Computed values

According to rev-vdW-DF2, HCOOH(ads) → HCO(ads) + OH(ads) on Cp-precovered Mo(110) (2.3 (Cp) per nm²) (supercell area of 1.75 nm²) (remark: this method missed its lab check on clean surfaces' barriers; the clean surface's cell may differ in width) has an energy of the transition state less that on the clean surface, both relative to the gas of -0.04 eV.